First-principles data

AM05 run on Al4Ni3Ru2W (space group P4mm) (remark: doubtful: it includes the strain energy of another functional's geometry) finished: ΔH_f = -0.51 eV/atom
PET-MAD-S 1.6 (machine-learned potential) run on AsBaCuF (space group P4/nmm) finished: ΔH_f = -1.96 eV/atom
r2SCAN run on MgLu2HfO6 (space group R3) finished: ΔH_f = -3.68 eV/atom
SOGGA run on Al2O2ScY5 (space group Amm2) (remark: doubtful: it includes the strain energy of another functional's geometry) finished: ΔH_f = -1.39 eV/atom
PBEsol run on Co3Mn2Si (space group P6_3/mmc) finished: ΔH_f = -0.16 eV/atom
MACE-MPA-0 (machine-learned potential) run on La3O (space group R-3c) finished: ΔH_f = -1.45 eV/atom
PET-OMAD-S+D3(BJ) (machine-learned potential) run on Li4NI (space group P4/nmm) finished: ΔH_f = -0.54 eV/atom
optB88-vdW run on Zr3Pt3Ge2Si (space group P-62m) (remark: doubtful: it includes the strain energy of another functional's geometry) finished: ΔH_f = -0.92 eV/atom